crystal & case & method & remark & molecular adsorption energy (negative if bound) [eV] \\
\hline
amorphous HfO₂ surface with an OH density of 6.7 nm⁻² & HfI4 adsorbed on a full inhibitor layer of acetic acid (bound by AcOH + OH* → C2H3O2* + H2O; 6.7 per nm²), less one molecule per cell,, 1.19 nm² cell & optB88-vdW//r²SCAN+rVV10 & not checked against measurements; includes a rearrangement of the surface; one patch of a glass that a learned potential made & -1.53 \\